Task: estimate the HSE06+D3(BJ) result for C7H4NiO2S7 (C2/c) (at 2 GPa).
Answer: CBM effective mass 2.80 mₑ

Q: What does DFT (PBEsol) give for scandia (Pbca) (biaxially strained by +2.4% in the (100) plane)?
A: The CBM effective mass is 2.41 mₑ.

Task: estimate the HSE06+D3(BJ) result for CF4 (C2/c).
Answer: CBM effective mass 0.70 mₑ

Task: estimate the TPSS result for lithium carbodiimide (I4/mmm).
Answer: CBM effective mass 0.77 mₑ

Task: estimate the DFT (PBEsol) result for Rb3AuGe4 (Pmmn) (cell parameters taken from Cs3AuGe4).
Answer: CBM effective mass 0.37 mₑ

Task: estimate the mBEEF result for monosilane (C2/c).
Answer: CBM effective mass 0.70 mₑ

Task: estimate the r2SCAN meta-GGA result for Cd2Zn4S5Te (P3) (-3% biaxial strain in the (0001) plane).
Answer: CBM effective mass 0.17 mₑ

Q: What does DFT (PBEsol) give for CuCd2AlTe4 (I-42m)?
A: The CBM effective mass is 0.08 mₑ.